Simulation summary

1. trigonal CaSiTeO6(11-20) surface (space group P312, no. 149), O-terminated, with O and O beneath, from the bulk band edges: HSE06 electron affinity 3.6 eV
2. monoclinic Sc2Si9B36C(20-1) surface (space group Cm, no. 8), terminated by half a layer of Sc, with Si3B3C beneath, from the bulk band edges: r2SCAN electron affinity 4.3 eV
3. cubic Ga4SbAs3(210) surface (space group P-43m, no. 215), terminated by half a layer of Ga, with Ga and 2 As beneath, from the bulk band edges: HSE06 electron affinity 4.2 eV
4. tetragonal CuMgZnF6(001) surface (space group P42nm, no. 102), CuF2-terminated, with MgF2 beneath, from the bulk band edges: r2SCAN electron affinity 4.8 eV
5. orthorhombic BaF2(011) surface, F-terminated, with F and Ba beneath, from the bulk band edges: HSE06 electron affinity -0.2 eV
6. vacancy-ordered double perovskite Cs2TeBr6 (space group Fm-3m), (110) surface, ending in half a plane of Br over Cs2TeBr2, from the bulk band edges: r2SCAN+rVV10 electron affinity 4.4 eV
7. omeiite (OsAs2), (101) face, As-terminated, with Os beneath, from the bulk band edges: r2SCAN electron affinity 4.2 eV
8. tetragonal Ba2FeGe2O7(100) surface (space group P-421m, no. 113), Ba-terminated, with O and GeO beneath, from the bulk band edges: r2SCAN+U electron affinity 0.0 eV
9. Ag4(SO4)Te (space group P213), (100) surface, ending in 2 O over Ag, from the bulk band edges: r2SCAN electron affinity 5.1 eV
10. tetragonal Ba2MnTaO6(110) surface (space group I4/mmm, no. 139), MnTaO4-terminated, with Ba2O2 beneath, from the bulk band edges: HSE06 electron affinity 3.7 eV
11. Rb8Fe2O7 (space group P21/c), (110) surface, ending in Rb over O and Rb, from the bulk band edges: r2SCAN+U electron affinity 0.1 eV
12. Mg2CdZn2Te5 (space group I-4m2), (001) surface, ending in half a plane of Zn over Te and Cd, from the bulk band edges: HSE06 electron affinity 3.4 eV
13. Tl2PbGeS4 (space group P21/c), (100) surface, ending in Tl over S, from the bulk band edges: r2SCAN+rVV10 electron affinity 3.1 eV
14. orthorhombic perovskite LaTmO3(010) surface, terminated by half a layer of LaO, with O beneath, from the bulk band edges: r2SCAN (remark: 4f levels left out) electron affinity -0.9 eV
15. monoclinic BaSrCa2Se4(111) surface (space group P2/m, no. 10), BaSrCa2Se4-terminated, with BaSrCa2Se4 beneath, from the bulk band edges: r2SCAN+rVV10 electron affinity 2.4 eV
16. tetragonal MgZnSi2P4(001) surface (space group I-4, no. 82), terminated by half a layer of P, with ZnSi beneath, from the bulk band edges: HSE06 electron affinity 4.3 eV